r²SCAN+rVV10 run on Au3AsSe4 (space group No. 31), (011) surface plane finished: γ_surf = 0.32 J m-2
r²SCAN, for the best-conducting or the mean polarisation run on Zr2Te3 (space group No. 148) (remark: above a zero of ε1 at 0.81 eV that is too damped to count) finished: lowest plasmon resonance energy (max-conductivity or avg. polarization) = 17.12 eV
r2SCAN run on SnV3 (space group No. 223), (111) surface plane finished: work function φ = 4.08 eV
PBEsol run on PtLa3Si2 (space group No. 62) finished: G = 28 GPa, Young's modulus (Y) = 72 GPa